{"compound": "gas-phase reaction SnH3(NHMe) → SnH2 + MeNH2", "method": "ωB97M(2)//PBE0-D3(BJ)", "remark": "not checked against measurements", "ΔH(298 K) of reaction [kJ mol⁻¹]": 70.2}
{"compound": "the reaction SiCl2F2* → SiCl2F* + F* on Si-terminated tetragonal WSi2(112)", "method": "harmonic transition-state theory on RPBE//rev-vdW-DF2", "remark": "the reactant is unbound in this method, so this means little", "log10 of the forward rate coefficient in s⁻¹ at 200 °C": -2.8, "log10 of the forward rate coefficient in s⁻¹ at 300 °C": -0.1, "log10 of the forward rate coefficient in s⁻¹ at 400 °C": 1.7}
{"compound": "hafnon (hafnium silicate)", "system": "P_{Si} defect, net spin 1 μB at charge 0 and 0 μB at charge -1", "method": "HSE06 + one-dimensional multiphonon theory", "remark": "one charge is never the lowest (negative U); it has rearranged away from the named sites; one vibration describes it poorly; other routes probably dominate; depends on where the coupling is taken; such values missed their lab check badly, and real capture can be far faster", "direct nonradiative multiphonon hole capture cross section at T = 300 K, initial charge state -1 [cm²]": 1.9e-20, "direct nonradiative multiphonon hole capture cross section at T = 150 K, initial charge state -1 [cm²]": 1.4e-20, "direct nonradiative multiphonon hole capture cross section at T = 450 K, initial charge state -1 [cm²]": 5.6e-20, "Cp (300 K, direct multiphonon capture, defect charge q = -1 before capture) [cm³/s]": 1.2e-13, "Ea(σp) near 300 K, q = -1 before capture [eV]": 0.04}
{"compound": "3C-SiC (space group F-43m) doped with 1.5×10²¹ cm⁻³ N occupying 3.12% of the C sites", "system": "periodic array of neutral dopants, at the undoped r2SCAN lattice, no spin-orbit coupling", "method": "LAK on r2SCAN geometries", "remark": "not checked against measurements", "Fermi level position above the CBM (pristine host, same electron density, compensating jellium) [eV]": 0.631}
{"compound": "alpha-quartz SiO2", "space_group": "P3221", "system": "interstitial Cu, charge +2, spin 1/2, about C1 symmetry, nucleus: O with 2 Si at 1.65 to 1.67 Å and 1 Cu at 2.23 Å, 2.23 Å from the atom with the most spin", "method": "DD-PBE0 on HSE06 geometries", "Fermi contact hyperfine coupling a_iso of ¹⁷O [MHz]": -20.6, "axial component of the ¹⁷O hyperfine tensor, (A∥ − A_iso)/2 [MHz]": -5.49, "net unpaired spin inside the atomic Voronoi polyhedron [electrons]": 0.025}
{"compound": "the gas-phase reaction RhCp(vtms)(CO) → RhCp(vtms) + CO", "system": "vtms: vinyltrimethylsilane", "method": "PBE0-D3(BJ)", "remark": "not checked against measurements", "reaction enthalpy for bond cleavage at 298 K [kJ mol⁻¹]": 180.8, "entropy of reaction at 298 K and 1 bar [J/(mol K)]": 147}
{"compound": "a-HfO2-coated a-InGa3Zn2O8", "system": "O atom (bonded to 1 Ga at 1.85 Å, 1 Zn at 2.04 Å and 1 In at 2.05 Å; 2.5 Å from the defect's centre; 2.7 Å into the amorphous InGa3Zn2O8 from the interface) at an O vacancy (charge +2; 4.1 Å into the amorphous InGa3Zn2O8 from the interface) in a stack", "method": "HSE06 ΔSCF", "remark": "atoms' shifts narrowly missed their lab check; one small model of the interface; includes a wider rearrangement of the stack; atoms move off their sites", "ΔEB(O 1s) referenced to the average line position inside the a-InGa3Zn2O8 layer without the defect [eV]": 0.59}
{"compound": "cubic BAs", "space_group": "F-43m", "system": "Cr on B's site, charge +1, 2 unpaired electrons", "method": "HSE06", "remark": "from a small supercell, whose images affect the defect strongly", "diagonal element of the isotropic on-site force-constant matrix of Cr [eV/Å²]": 16.5}
{"compound": "amorphous HfO2 surface with an OH density of 6.7 nm⁻²", "system": "tetrakis(dimethylamido)hafnium adsorbed on a full inhibitor layer of hexafluoroacetylacetone (enol) (bound by Hhfac + OH* → C5HO2F6* + H2O; 2.5 per nm²), 1.19 nm² cell, gas at 10 Pa", "method": "transition-state theory on HSE06-D3(BJ)//r2SCAN+rVV10", "remark": "not checked against measurements; one patch of a glass that a learned potential made; with estimated vibrations", "log10(θ) at adsorption-desorption equilibrium for the intact molecule, 250 °C, reactions ignored": -10.5}
{"compound": "[In(N2H5)(OH)(H2O)4]³⁺(aq)", "system": "octahedral, singlet, ligand bound by 1 amine N, protonated at amine N; ligand, in any protonation state: hydrazine", "method": "ωB97M-V/SMD//B3LYP-D4 with 12 explicit outer waters", "total outer-water charge (IAO) [e]": 0.71}
{"compound": "polar orthorhombic (Pca21) ZrO2 with Ca on 3.12% of the cation sites and Mo on 3.12% of the cation sites", "system": "stress-free, one quasi-random Zr30CaMoO64 cell", "method": "r²SCAN", "remark": "not checked against measurements", "calculated bandgap energy (counting any defect levels) [eV]": 2.19}
{"compound": "AlH2(acac) adsorbed on Al/Sc-terminated Al3Sc(111)", "system": "acac: acetylacetonate", "method": "detailed balance with unit sticking on optB88-vdW//rev-vdW-DF2", "remark": "the same calculation in rev-vdW-DF2 missed its lab check on binding energies", "log10(kd/s⁻¹) for desorption at 200 °C": 0.1, "log10(kd/s⁻¹) for desorption at 300 °C": 3.4, "log10(kd/s⁻¹) for desorption at 400 °C": 5.8}